amorphous HfO2 with 6.7 OH/nm², reaction O-H* + Hf(NMe2)4 → O-Hf(NMe2)3* + HNMe2 (Hf(NMe2)4 = tetrakis(dimethylamido)hafnium) at a full inhibitor layer of (diethylamino)trimethylsilane (bound by SiMe3(NEt2) + H* → SiC3H9* + C4H11N; 2.5 per nm²), supercell area of 1.19 nm²; ωB97M-V//r2SCAN+rVV10 (remark: not checked against measurements; a surface atom is drawn up, over an unknown barrier; one patch of a glass that a learned potential made); ΔE_rxn (separated reactants → adsorbed products) -0.70 eV; energy of the separated products relative to the separated reactants -0.15 eV